## Fe4Co2PdNi (P4mm)
MACE-MPA-0 (machine-learned potential) results
remark: doubtful: it relaxed to a cell whose proportions differ from the given one's by over 8%; without LO-TO splitting
highest optical phonon frequency at Γ: 250 1/cm

## VGaGe (P3112)
PET-OMat-S (machine-learned potential) results
remark: without LO-TO splitting
highest optical phonon frequency at Γ: 295 1/cm

## Nb3WMo4 (P4/mmm)
DFT-HSE06 results
remark: without LO-TO splitting
highest optical phonon frequency at Γ: 270 1/cm

## Fe3GaTl2 (P4/mmm)
DFT-PBEsol results
remark: without LO-TO splitting
highest optical phonon frequency at Γ: 252 1/cm